Simulation summary

amorphous multicomponent oxide with In, Ga and Zn cations in a mole ratio of 2:3:1, O atom (bonded to 1 In and 2 Ga; 3.24 Å from the defect) at interstitial H (charge -1; as a hydroxyl; nearest metals Ga at 2.5 Å, In at 2.6 Å, In at 2.7 Å, In at 3.0 Å and In at 3.2 Å) by r2SCAN meta-GGA (remark: such values missed their lab check; a learned potential made the glass; it may ionize in a larger cell; metals trap two of the electrons, and in HSE06 such forms are almost never as stable as charge +1) → ¹⁷O QCC (C_Q) 4.93 MHz, asymmetry parameter η of the electric field gradient tensor 0.48
hydroxylated monoclinic HfO2(-111), with 2.3 terminal OH, 2.3 bridging OH and 2.3 H2O per nm², reaction O-H* + SiH3(NiPr2) → O-SiH3* + HNiPr2 (first ligand exchange), 1.31 nm² cell by transition-state theory on r²SCAN+rVV10 (remark: this method missed its lab check on barriers; a higher saddle may lie on the way; the products lie above the transition state) → log10 k (s⁻¹) for barrier crossing from the adsorbed state, 100 °C 9.7, log10 k (s⁻¹) for barrier crossing from the adsorbed state, 200 °C 10.1, log10 k (s⁻¹) for barrier crossing from the adsorbed state, 300 °C 10.4, log10 k (s⁻¹) for barrier crossing from the adsorbed state, 400 °C 10.6
amorphous-phase GeO2, reaction Ge-O + HCl → Ge-Cl + H-O of one molecule with one Ge-O bond, at one 1.75 Å bond picked as typical, with the attacked Ge bonded to 4 O, and the leaving O to 2 Ge at an angle of 126° to the bond, in the product by r²SCAN+rVV10 (remark: a learned potential made the glass) → Bader charge on the attacked Ge atom 2.38 e, net Bader charge on the departing O -1.21 e, partial charge (Bader) on the molecule's Cl -0.48 e, q_Bader(transferred H) 0.64 e
hexagonal ZrB2 [P6/mmm], Si dopant on a Zr site (Si_{Zr}) by PBEsol on r²SCAN geometries (remark: not checked against measurements; may not be converged with the cell's size) → dissolution energy of Si with elemental bulk Si and Zr as reference states 5.94 eV
GaN, complex formed by a Li dopant on a Ga site and a Si dopant on a Ga site (Li_{Ga}–Si_{Ga}), charge +1, spin 1, about C1 symmetry, nucleus: Ga with 4 N at 1.93 to 1.95 Å, 1.95 Å from the atom with the most spin by HSE06 hybrid DFT (remark: the isotropic part lacks core polarization) → gallium-69 contact hyperfine constant -50.1 MHz, anisotropic part (A∥ − a_iso)/2 of the ⁶⁹Ga hyperfine interaction -0.66 MHz
the third transition state in the aqueous cleavage of the Si-Si bond of SiH(OH)-Si on an edge of a ten-atom cage cut from silicon and capped with H, as on a (100) face (a cluster model of silicon) by HF2⁻ with NH4⁺, 3 further explicit waters, etchant at 1 mol/L, its parts already together, associative path; at this point: 2 H transfers by B3LYP-D4/C-PCM → length of the Si–Si bond to the leaving group 4.176 Å, unsigned wavenumber of the imaginary mode 818 cm^-1
reaction of the OH⁻ anion with Sc(OH)F(H2O)–NHSc(OH)2(H2O) (model compound for ScN) that cleaves the Sc–N linkage in water, 3 further explicit waters, etchant at 1 mol/L, hydrolysis by ωB97M-V/SMD//B3LYP-D4 (remark: this method missed its lab check; the change with temperature is unreliable; the metal has fewer neighbors than in many solids, so may react far more easily than its film; the metal may hold too few waters; ωB97M-V's barriers on metals are below measured ones; forms with a further bridge, which can be much lower, were left out) → Gibbs energy of activation at 80 °C taken as the largest increase from the reactants or any preceding minimum 43.1 kJ mol⁻¹, log10 of the Eyring rate constant per bond (s⁻¹) at 80 °C and 1 M etchant 6.5
tetragonal CuAl2 [I4/mcm], S randomly substituted for Al, 6.2 per 100 lattice sites, or 9% of the Al sites, atoms at rest, averaged over directions by LDA + Kubo-Greenwood on PBEsol geometries (remark: many defects may have changed form on relaxing) → residual resistivity ρ0 54.0 μΩ·cm, ratio of residual resistivity ρ0 to defect content 8.7 μΩ cm per % of sites
CoCl2 on Al/Co-terminated CoAl(110) in the presence of preadsorbed cobalt (17.6 × 10¹⁴ atoms/cm²), 0.91 nm² cell by rev-vdW-DF2 (remark: it may split as it lands) → Bader net charge Q_ads -0.58 e, adsorption-induced work function change 0.11 eV, highest unscaled harmonic adsorbate frequency ω_max 342 cm^-1
Hf substituting for W in amorphous WSi2, mean over sites by PBEsol on r²SCAN geometries (remark: not checked against measurements; a learned potential made the glass; other atoms move most in some hops; sites were chosen for an easy hop of the host's atom) → migration barrier into a neighboring W vacancy 0.77 eV
fluorinated bixbyite Y2O3(111), with 3.1 bridging F per nm², surface Y atom (bonded to 5 O and F, and to Cl of the adsorbate; 1.4 Å below the adsorbate-free surface's top heavy atom; one of 2 alike) beside reacted MoO2Cl2 (split into ClMoO2 (on O and Y) and Cl (on Y)), coverage 0.52 per nm² by r²SCAN on r²SCAN+rVV10 geometries (remark: other products may be lower) → net Bader charge of the yttrium atom in the ground state 2.23 e, Bader charge on Y in the core-hole state, including the charge of the hole 2.53 e, range of initial-state Y 3d5/2 core-level shifts among like atoms (max − min) 0.12 eV
amorphous multicomponent oxide with In, Ga and Zn cations in a mole ratio of 1:3:6, O atom (bonded to 4 Zn; 3.69 Å from the defect) at an O vacancy (charge 0; the missing O was bonded to 1 Ga and 3 Zn; nearest metals Zn at 1.5 Å, Ga at 1.6 Å, Zn at 2.0 Å, Zn at 2.7 Å and Zn at 3.5 Å) by r2SCAN meta-GGA (remark: not checked against measurements; a learned potential made the glass; with the core hole its sign may differ) → initial-state O 1s core-level binding energy shift relative to the O average in the defect-free film 0.03 eV, O 1s binding energy shift in the initial-state approximation, relative to the same atom without the defect -0.19 eV
perovskite-phase KTaO3, (110) film at -2% biaxial strain, space group Cmmm, pseudocubic axes a ≤ b, single domain at 0 K and fixed strain by r²SCAN+rVV10 with PBEsol's Born charges and ε∞ (remark: this method missed its lab check; a very soft mode makes the permittivity uncertain normal to the film; functionals disagree on whether it's polar; the soft mode is very sensitive to the pseudopotentials) → average total (electronic + ionic) dielectric constant 298, through-thickness static relative permittivity 620, static relative permittivity along the a axis 423, static dielectric constant along b 423, εc(0) 47.8
amorphous Ga-Zn oxide (Ga:Zn = 2:1), Ga atom (bonded to 4 O; 3.19 Å from the defect) at an O vacancy (charge +2; the missing O was bonded to 3 Ga; nearest metals Ga at 1.9 Å, Ga at 1.9 Å, Ga at 2.1 Å, Ga at 3.2 Å and Zn at 3.5 Å) by LAK on r²SCAN geometries (remark: such values missed their lab check; a learned potential made the glass; includes a lasting rearrangement of the glass) → ⁷¹Ga QCC (C_Q) 19.2 MHz
β-Si3N4(0001) with 6.0 NH2 and 6.0 NH per nm², band of the Si-N stretch of NH2 bonded to Si (mixed with the motion of the slab's own bonds; 2 modes per cell) at the reacting site after the step N-H* + RuCp2 → N-Ru(C5H5)* + CpH, 1.5 nm² cell by r²SCAN+rVV10 (remark: not checked against measurements; the product may have lower forms) → IR intensity per cell with the field normal to the surface 8.6 km/mol
polar orthorhombic (Pca21) Hf0.5Zr0.5O2 with Sn on 6.25% of the cation sites, (001) film at -2% biaxial strain, one quasi-random Hf15Zr15Sn2O64 cell, uniform polarization reversal with oxygen crossing the cation planes, through Pbcm by r2SCAN meta-GGA (remark: the same calculation in r2SCAN+rVV10 missed its lab check; real films switch at far lower fields) → intrinsic coercive field from max. dE/dP along the path, forward switching 15.6 MV/cm, Ec,int from the path's maximum slope, backward direction 15.7 MV/cm
the reaction PtCl2(CO)2* → PtCl2(CO)* + CO* on Si-terminated PtSi(011) (axes b < a < c) precovered with 3.8 N(CH3)2 per nm², 1.58 nm² cell by harmonic transition-state theory on rev-vdW-DF2 (remark: this method missed its lab check on clean surfaces' barriers; an adsorbed state may be short-lived; it may split as it lands; DFT didn't follow the whole path; may be too fast, as any rise to the separated fragments isn't counted) → log10 of the forward rate constant in s⁻¹ at 200 °C 9.3, log10 of the forward rate constant in s⁻¹ at 300 °C 10.1, log10 of the forward rate constant in s⁻¹ at 400 °C 10.7
amorphous multicomponent oxide with In, Ga and Zn cations in a mole ratio of 10:1:1, O atom (neighbours Zn at 1.91 Å (which has 4 O), In at 2.11 Å (6 O), In at 2.14 Å (6 O)), defect-free, quenched sample 6, 1 eV broadening, energy scale calibrated to ZnO's measured peak by r²SCAN with a full core hole (remark: such values missed their lab check; a learned potential made the glass) → O K-edge onset energy (σ = 0.25 Mb) 531.29 eV, intensity-weighted mean energy of the O K-edge absorption (528–548 eV) 538.19 eV, X-ray absorption peak energy Ep (O K edge, 1st of 3 peaks) 533.1 eV, O K-edge XAS peak position (peak 2 of 3) 537.8 eV, E_peak (O K-edge absorption, peak 3 of 3) 546.0 eV
nitrided SiO2 on Si0.75Ge0.25(110) strained to the Si lattice constant, N atom (bonded to 3 Si at 1.69 to 1.78 Å; 0.0 Å from the defect's centre; 0.2 Å into the Si0.75Ge0.25 from the interface) at an N dangling bond (backed by two Si) (charge +1; 0.2 Å into the Si0.75Ge0.25 from the interface) in a stack by HSE06 hybrid DFT (remark: one small model of the interface; the defect has rebonded away from its first site) → ground-state intrinsic atomic orbital charge q_IAO of N -1.06 e
the gas-phase addition RuOF4 + N2H4 → Ru(NH2NH)(OH)F4 by ωB97M-V//ωB97X-D3(BJ) (remark: not checked against measurements; spin-contaminated) → reaction enthalpy ΔHr (298 K) -200.5 kJ mol⁻¹, Gibbs free energy change for the reaction at 100 °C and 1 bar -148.7 kJ mol⁻¹, Gibbs free energy change for the reaction at 200 °C and 1 bar -135.2 kJ mol⁻¹, Gibbs free energy change for the reaction at 300 °C and 1 bar -122.2 kJ mol⁻¹, Gibbs free energy change for the reaction at 400 °C and 1 bar -109.6 kJ mol⁻¹
a single Ti adatom on Ti(0001) under 3% of biaxial compression by RPBE (remark: the same calculation in r2SCAN+rVV10 missed its lab check on metal adatoms; the clean slab's structure differs between functionals) → adsorption energy relative to the free atom (negative = bound) -4.300 eV
Si(111), with one OH on each top Si atom, ordered monolayer of the aminosilane C12H29NSi (O-H* + R-SiMe2(NMe2) → O-SiMe2R* + HNMe2, R = octyl), 3.13 molecules per nm², 2 per cell by optB88-vdW on rev-vdW-DF2 geometries (remark: not checked against measurements; includes a rearrangement of the surface) → grafting energy per molecule from the vapour onto the ungrafted surface (favourable when negative) -1.24 eV
HfO2 (Pbcn, SG 60) with titanium at 12.5% of cation sites, clamped to the polar phase's (001) plane at -2% biaxial strain, in its own lowest orientation, one quasi-random Hf28Ti4O64 cell by r2SCAN meta-GGA (remark: not checked against measurements) → energy difference from the polar Pca2_1 film, E − E_film(Pca2_1) -51.5 meV per formula unit
tetragonal WSi2 [I4/mmm], vacancy-mediated migration of Bi, on Si's site, paired with a vacancy of Si, rich limits set by the pure elements or spontaneous vacancies, ignoring other compounds by optB86b-vdW on r²SCAN geometries (remark: the same calculation in r2SCAN missed its lab check; may not be converged with the cell's size; diffusion in real samples may be far faster) → diffusion activation energy at the equilibrium vacancy concentration under W-rich conditions 1.33 eV, diffusion activation energy at the equilibrium vacancy concentration under Si-rich conditions 1.79 eV
4L GaSe (AbbA/BccB/AbbA/BaaB), sites lettered from the bottom, anions in capitals by rev-vdW-DF2 with spin-orbit coupling (remark: not checked against measurements) → energy of the top of the valence band measured from the vacuum level on the upper side, at 0.11 of the distance from Γ to K -5.401 eV, VBM weight on layer 1 from the bottom 16 %, VBM weight on layer 2 from the bottom 37 %, VBM weight on layer 3 from the bottom 34 %, VBM weight on layer 4 from the bottom 13 %, CBM energy at the Γ point referenced to the top-surface vacuum level -4.392 eV
amorphous In-Zn oxide (In:Zn = 5:1), O atom (neighbours In at 2.17 Å (which has 6 O), In at 2.17 Å (6 O), In at 2.24 Å (6 O), In at 2.30 Å (5 O); 2.86 Å from the defect) at an O vacancy with one H 2.1 Å away (charge -1; as H on metal; the missing O was bonded to 3 In; the metals nearest to the vacant site are In at 1.7 Å, In at 1.8 Å, In at 2.2 Å, In at 3.6 Å and In at 3.9 Å) by r²SCAN ΔSCF (remark: not checked against measurements; a learned potential made the glass; the structure isn't a minimum in HSE06; metals trap two of the electrons, and in HSE06 such forms are almost never as stable as charge +1; without the cell's charged background, about 0.2 eV higher per unit of positive charge) → O 1s core-level binding energy shift relative to the O average in the defect-free film -0.19 eV
a-Ga-Zn-O (cation ratio Ga:Zn = 1:2), Ga atom (bonded to 4 O; 3.93 Å from the defect) at an O vacancy (charge +2; the missing O was bonded to 1 Ga and 2 Zn; nearest metals Zn at 2.0 Å, Ga at 2.0 Å, Zn at 2.2 Å, Ga at 3.2 Å and Zn at 3.2 Å) by r2SCAN meta-GGA (remark: not checked against measurements; a learned potential made the glass; includes a lasting rearrangement of the glass; without the cell's charged background, about 0.2 eV higher per unit of positive charge; with the core hole its sign may differ) → initial-state Ga 1s core-level binding energy shift relative to the Ga average in the defect-free film 0.25 eV, Ga 1s binding energy shift in the initial-state approximation, relative to the same atom without the defect 0.02 eV
GaSe-supported HfSSe layer (Se-Hf-S bottom to top) in AbbA BaC registry, sites lettered from the bottom, anions in capitals, strained to a common lattice by r²SCAN+rVV10 (remark: not checked against measurements) → energy of the top of the valence band measured from the vacuum level on the upper side, at 0.17 of the distance from Γ to K -5.926 eV, VBM weight on layer 1 from the bottom 87 %, VBM weight on layer 2 from the bottom 13 %, CB edge position (M point) vs. top vacuum level -4.928 eV, fraction of the CBM state localized on layer 1 from the bottom 0.00 %, fraction of the CBM state localized on layer 2 from the bottom 100 %
TaF5···GeH3 pre-reaction complex for gas-phase abstraction leading to TaF4 + GeH3F, doublet by ωB97M-V//ωB97X-D3(BJ) (remark: not checked against measurements; strong spin-orbit coupling is left out) → H(298 K) − ΣH(free reactants, 298 K) -14.8 kJ mol⁻¹
gaseous Ir(C4H6), name: (butadiene)iridium by binary-encounter-Bethe (BEB) theory on G0W0 levels//ωB97X-D3(BJ) (remark: not checked against measurements) → σ_max (total electron-impact ionization) 19.4 Å², energy of the electron-impact ionisation cross-section maximum 67 eV
CH3C(CH3)OH(ads) → CH3C(CH2)OH(ads) + H(ads) on the W(110) surface by harmonic transition-state theory on optB88-vdW//rev-vdW-DF2 (remark: the same calculation in rev-vdW-DF2 missed its lab check on barriers) → log10 of the forward rate constant in s⁻¹ at 200 °C 8.2, log10 of the forward rate constant in s⁻¹ at 300 °C 9.1, log10 of the forward rate constant in s⁻¹ at 400 °C 9.7, log10 of the reverse rate constant in s⁻¹ at 300 °C, per site at unit coverages 1.6
diffusion of the Ni vacancy in bulk Pnma NiSi by rev-vdW-DF2 (remark: the same calculation in r2SCAN missed its lab check) → energy barrier for migration 1.91 eV